First-principles data

monoclinic Ge5Si7C4 in #6, under 15 GPa pressure / DFT (PBEsol) / computed band-gap energy 0.00 eV